Formula & Space group & System & Theory & Result \\
\hline
CoIr & P-6m2 & 3 + 3 superlattice & GGA-PBEsol & mean atomic volume 12.5 Å³ per atom \\
wurtzite AlP & P6$_3$mc & - & r²SCAN & electron effective mass 0.32 m_0 \\